Calculated properties

r²SCAN+rVV10 run on potassium thallium cadmium chloride (KTl2CdCl5) (space group Immm, no. 71) finished: cadmium 4d band centre (filled states only, valence band top at zero) = -7.13 eV, electron occupation of the 3p subshell per chlorine atom = 5.6, chlorine 3p band centre (filled states only, valence band top at zero) = -1.81 eV